DFT results

When beta-HgS [F-43m] is calculated with the relaxation of a second structure type (r2SCAN+rVV10), the DFT bandgap shift ΔE$_{g}$ on going to the rocksalt phase is 0.00 eV and the relative volume change on going to the rocksalt phase is -19.4 %.